PET-OMAD-S (machine-learned potential) run on CdZn3Se3Te (Cm) finished: shear modulus (Hill average) = 22.22 GPa, Young's modulus (Hill average) = 58.61 GPa, highest zone-centre vibration of the computed cell = 202.7 cm⁻¹, Poisson's ratio (Hill average) = 0.319, longitudinal speed of sound in a polycrystal = 3.881 km/s, transverse speed of sound in a polycrystal = 2.000 km/s
PBEsol run on TiSiO4 (I-4m2) finished: shear modulus (Hill average) = 25.70 GPa, Young's modulus (Hill average) = 71.81 GPa, highest zone-centre vibration of the computed cell = 1140 cm⁻¹, Poisson's ratio (Hill average) = 0.397, longitudinal speed of sound in a polycrystal = 8.944 km/s, transverse speed of sound in a polycrystal = 3.698 km/s
PET-OMAD-S (machine-learned potential) run on InCdBiBr2Cl4 (C2) finished: shear modulus (Hill average) = 5.32 GPa, Young's modulus (Hill average) = 14.51 GPa, highest zone-centre vibration of the computed cell = 220.0 cm⁻¹, energy of mixing from InCdBiCl6 and InCdBiBr6 in the P312 structure = 0.780 meV/atom, Poisson's ratio (Hill average) = 0.362, longitudinal speed of sound in a polycrystal = 2.411 km/s
PET-OMat-S (machine-learned potential) run on LiTaRuSi (F-43m) finished: shear modulus (Hill average) = 100.9 GPa, Young's modulus (Hill average) = 256.1 GPa, elastic constant C11 = 271.0 GPa, elastic constant C12 = 141.9 GPa, elastic constant C44 = 136.2 GPa, Poisson's ratio (Hill average) = 0.269
PET-OMat-S (machine-learned potential) run on RbSrBi (P4/nmm) finished: shear modulus (Hill average) = 6.26 GPa, Young's modulus (Hill average) = 16.26 GPa, elastic constant C11 = 25.67 GPa, elastic constant C12 = 3.79 GPa, elastic constant C13 = 9.69 GPa, elastic constant C33 = 23.36 GPa
PBEsol run on Cd2Sn2S3Se (Cm) finished: shear modulus (Hill average) = 11.04 GPa, Young's modulus (Hill average) = 30.18 GPa, Poisson's ratio (Hill average) = 0.367, longitudinal speed of sound in a polycrystal = 3.070 km/s, transverse speed of sound in a polycrystal = 1.408 km/s
SevenNet-l3i5 (machine-learned potential) run on Cr3SnGe2 (P6/mmm) finished: shear modulus (Hill average) = 57.64 GPa, Young's modulus (Hill average) = 152.4 GPa, elastic constant C11 = 223.5 GPa, elastic constant C12 = 108.7 GPa, elastic constant C13 = 86.59 GPa, elastic constant C33 = 278.9 GPa
SevenNet-l3i5 (machine-learned potential) run on Nb3W5 (C2) finished: shear modulus (Hill average) = 61.03 GPa, Young's modulus (Hill average) = 169.5 GPa, Poisson's ratio (Hill average) = 0.388, longitudinal speed of sound in a polycrystal = 4.749 km/s, transverse speed of sound in a polycrystal = 2.029 km/s, elastic Debye temperature = 266.7 K
SevenNet-l3i5 (machine-learned potential) run on LaLuY2O6 (Pm) finished: shear modulus (Hill average) = 39.73 GPa, Young's modulus (Hill average) = 108.0 GPa, highest zone-centre vibration of the computed cell = 569.9 cm⁻¹, energy of mixing from LaYO3 and LuYO3 in the P2/m structure = 5.280 meV/atom, Poisson's ratio (Hill average) = 0.360, longitudinal speed of sound in a polycrystal = 5.159 km/s
PET-OMat-S (machine-learned potential) run on SrCaSn2S4 (P2/m) finished: shear modulus (Hill average) = 30.27 GPa, Young's modulus (Hill average) = 75.91 GPa, highest zone-centre vibration of the computed cell = 239.1 cm⁻¹, Poisson's ratio (Hill average) = 0.254, longitudinal speed of sound in a polycrystal = 4.804 km/s, transverse speed of sound in a polycrystal = 2.758 km/s
r²SCAN run on Mg3Sr (Fm-3m) finished: shear modulus (Hill average) = 15.76 GPa, Young's modulus (Hill average) = 39.93 GPa, elastic constant C11 = 41.17 GPa, elastic constant C12 = 22.26 GPa, elastic constant C44 = 22.19 GPa, Poisson's ratio (Hill average) = 0.267
GFN1-xTB (tight binding) run on HfSi4C5 (P3m1) (remark: doubtful: the cell is unstable against strain in DFT) finished: shear modulus (Hill average) = 47.30 GPa, Young's modulus (Hill average) = 129.9 GPa, elastic constant C11 = 331.3 GPa, elastic constant C12 = 105.9 GPa, elastic constant C13 = 78.60 GPa, elastic constant C33 = 345.7 GPa